Calculated properties

tetragonal AlInTe2 (I4/mcm, #140), started as C2/c / DFT (PBEsol) / density: 5.703 g/cc / average nearest-neighbour interatomic distance: 2.822 Å / unit cell dimension a: 8.321 Å / unit-cell edge length c: 6.678 Å / shortest In–X distance (X any atom): 3.339 Å
rhombohedral InAg4 (R-3m, #166) / DFT (PBEsol) / density: 10.14 g/cc / average nearest-neighbour interatomic distance: 2.870 Å / unit cell dimension a: 2.979 Å / unit-cell edge length c: 34.95 Å / ⟨d⟩ from the In site to its 12 NNs: 2.976 Å
orthorhombic SnMg2SiN4 (Ama2, #40) / hybrid DFT (HSE06) / density: 4.302 g/cc / average nearest-neighbour interatomic distance: 1.861 Å / unit cell dimension a: 6.644 Å / b-axis lattice constant: 6.658 Å / unit-cell edge length c: 8.776 Å
BaCa2Ag2Ga2 (R-3m) / DFT (r2SCAN) / density: 4.762 g/cc / average nearest-neighbour interatomic distance: 2.929 Å / unit cell dimension a: 4.641 Å / unit-cell edge length c: 32.11 Å / ⟨d⟩ from the Ag site to its 3 NNs: 2.682 Å